{"compound": "Al2Ga5N7", "space_group": "Imm2", "system": "arsenic-for-nitrogen substitution (AsN) (site 4 of 4), dopant: As, 2.86%", "method": "GW (G₀W₀@r2SCAN)", "calculated largest E_g near the Fermi energy [eV]": 2.948, "calculated gap between the highest occupied and lowest unoccupied levels [eV]": 2.948}
{"compound": "CdAg2GeSe3Te", "space_group": "Cm", "method": "PET-OMat-S (machine-learned potential)", "average volume per atom [Å3/atom]": 28.7}
{"compound": "Bi2RhY(100) surface", "space_group": "P4/nmm", "system": "4.5 Å thin film", "method": "BEEF-vdW", "electron work function [eV]": 4.19}
{"compound": "InVO4", "space_group": "Cmcm", "system": "Zn substituting for V, 1 in 6", "method": "B3LYP", "calculated gap between the highest occupied and lowest unoccupied levels [eV]": 1.346, "net spin magnetic moment per cell [μB]": 3, "maximum atom-resolved spin moment [μB]": 0.883}
{"compound": "MnHf2B2(101) surface", "space_group": "P4/mbm", "system": "5.8 Å thin film", "method": "PBEsol+DMFT", "highest long-lived on-site d-electron moment in the paramagnetic (PM) phase [μB]": 3.090, "maximum equal-time d-shell moment [μB]": 3.366}
{"compound": "ZrCu3", "space_group": "P63/mmc", "system": "(0001) surface, 8.4 Å film", "method": "PBEsol", "electron work function [eV]": 4.33}
{"compound": "InAl2P2As", "space_group": "I-4m2", "method": "r2SCAN+D4", "average volume per atom [Å3/atom]": 22.7}
{"compound": "IrHfCa", "space_group": "P4/nmm", "method": "HSE06", "density of states N(E) averaged over approximately E_F ± 0.2 eV [states/eV per atom]": 0.863}
{"compound": "Zr2ScMg", "space_group": "Pmm2", "system": "neutral magnesium-on-scandium antisite defect (MgSc), 32 atoms per supercell, pure elements as reference", "method": "LDA", "remark": "doubtful: it includes the strain energy of another functional's geometry", "defect formation enthalpy ΔH_f [eV]": 0.26}
{"compound": "Ga4Pt4Ca3", "space_group": "I-42m", "method": "vdW-DF3-opt2", "density of states N(E) averaged over approximately E_F ± 0.4 eV [states/eV per atom]": 0.338}
{"compound": "theta-alumina(100) surface", "system": "5.7 Å thin film", "method": "HSE06@PBE", "calculated E_g (direct) [eV]": 6.221, "experimental value": "bulk Al2O3 (hR10, R-3c): band gap = 8.7 eV (ceramic, >99% purity)"}
{"compound": "RuY3O6", "space_group": "R-3", "system": "neutral missing ruthenium atom (VRu) (site 2 of 2), calculated in a cell of 40 atoms", "method": "r2SCAN", "net spin magnetic moment per cell [μB]": 6, "maximum atom-resolved spin moment [μB]": 2.065}
{"compound": "Sc3AsS2(10-10) surface", "space_group": "P-3m1", "system": "12.9 Å thin film", "method": "v2-sregTM", "electron work function [eV]": 3.71}
{"compound": "Nb", "space_group": "Cccm", "system": "(001) surface, 21.6 Å film", "method": "PBEsol", "electron work function [eV]": 4.59, "experimental value": "Nb (bcc, Im-3m): work function = 4.02 eV (single crystal, (001) face)"}
{"compound": "MgHfSn2", "space_group": "R-3m", "system": "(11-20) surface, 8.3 Å film", "method": "AM05", "remark": "doubtful: it includes the strain energy of another functional's geometry", "surface formation energy [J m-2]": 1.02}
{"compound": "ZrTi2Sn2S10", "space_group": "P3m1", "system": "neutral O interstitial, 45-atom cell", "method": "HSE06+D3(BJ)", "calculated largest E_g near the Fermi energy [eV]": 0.996, "calculated gap between the highest occupied and lowest unoccupied levels [eV]": 0.996}
{"compound": "CrMoW", "system": "(100)-oriented film, about 9 Å thick, orientation given in the ordered crystal's axes, with iron in place of the outermost chromium", "method": "PBEsol", "nearest-neighbor distance averaged over all atoms [Å]": 2.507, "geometric thickness (center to center of the outermost atoms) [Å]": 7.528, "minimum distance d_min from a substitution site to any atom in the rest of the slab [Å]": 2.379}
{"compound": "AlZr5Sb3", "space_group": "P6_3/mcm", "system": "neutral zirconium-on-aluminum antisite defect (ZrAl), 36 atoms per supercell, pure elements as reference", "method": "HSE06", "remark": "doubtful: it includes the strain energy of another functional's geometry", "defect formation enthalpy ΔH_f [eV]": 2.77}
{"compound": "Be17Zr2", "space_group": "R-3m", "system": "neutral Zr vacancy, 38-atom cell", "method": "v2-sregTM", "density of states N(E) averaged over approximately E_F ± 0.4 eV [states/eV per atom]": 0.181}
{"compound": "BeGeP2", "space_group": "Fdd2", "method": "PBEsol", "absorption edge at α = 10 μm⁻¹ [eV]": 2.510, "R at 589 nm [%]": 36.43, "real refractive index (589 nm)": 4.041, "extinction coefficient at 589 nm": 0.122, "real refractive index (193 nm)": 1.444, "extinction coefficient at 193 nm": 2.976}
{"compound": "Li2O (lithium oxide)", "space_group": "Fm-3m", "system": "selenium-for-lithium substitution (SeLi), substituted fraction x = 1/16", "method": "SevenNet-l3i5 (machine-learned potential)", "remark": "doubtful", "energy of substitution [eV]": 4.13}
{"compound": "AlRuBa2O6", "space_group": "R-3m", "system": "neutral missing aluminum atom (VAl) (site 2 of 2), 40 atoms per supercell, pure elements as reference", "method": "HSE06", "remark": "not the ground state; doubtful: it includes the strain energy of another functional's geometry", "defect formation enthalpy ΔH_f [eV]": 10.67}
{"compound": "BiSbV2O8", "space_group": "Pnc2", "method": "SCAN", "remark": "doubtful: it includes the strain energy of another functional's geometry", "E_form [eV atom⁻¹]": -2.09}
{"compound": "Na6CrFeSi2C2O14", "space_group": "Pm", "method": "PBEsol", "remark": "not the ground state", "average volume per atom [Å3/atom]": 11.5}
{"compound": "Fe4Ni5", "system": "(100) film, about 11 Å thick ({110} on the underlying cubic axes), with Ru for the outermost Fe", "method": "r2SCAN", "density of states N(E) averaged over approximately E_F ± 0.2 eV [states/eV per atom]": 0.850, "spin polarization near the Fermi level [%]": -65.88, "maximum atom-resolved spin moment [μB]": 3.023}
{"compound": "ordered PtS0.5Se1.5", "system": "neutral sulfur-on-platinum antisite defect (SPt) (next to 1 S and 5 Se) in a sheet, calculated in a cell of 24 atoms", "method": "HSE06", "remark": "doubtful", "electron affinity χ [eV]": 4.21}
{"compound": "In5Ni6Mg(100) surface", "space_group": "C2/m", "system": "13.1 Å thin film", "method": "PBEsol", "density of states N(E) averaged over approximately E_F ± 0.2 eV [states/eV per atom]": 0.602}
{"compound": "double perovskite AuAgCs2Cl6", "space_group": "I4/mmm", "method": "HISS+SOC", "calculated electronic band gap [eV]": 2.30}
{"compound": "TiV5", "space_group": "Cmmm", "method": "PET-OMat-S (machine-learned potential)", "average volume per atom [Å3/atom]": 14.0}
{"compound": "Al2PSb", "space_group": "R3m", "method": "r2SCAN", "average volume per atom [Å3/atom]": 24.8}
{"compound": "Sn5AgSb4(100) surface", "space_group": "I4/mmm", "system": "6.0 Å thin film", "method": "HISS", "calculated electronic band gap [eV]": 0.00}
{"compound": "ZnTi2N MAX phase", "system": "bismuth-for-zinc substitution (BiZn), substituted fraction x = 1/8", "method": "rev-vdW-DF2", "density of states N(E) averaged over approximately E_F ± 0.4 eV [states/eV per atom]": 0.501}